Cs3RbO2 (P-4m2, No. 115) by B3PW91 → calculated E_gap 3.05 eV
PdFeCo6 (Cmmm, No. 65) by PET-OMat-S (machine-learned potential) → atomic volume 11.6 A^3/atom
LiO2Cl (P4_2/ncm, No. 138) by HSE06+D3(BJ) → calculated direct band gap 4.305 eV
Bi2S2Te (R3m, No. 160) by r2SCAN+D3(BJ) → CBM effective mass 0.24 m_e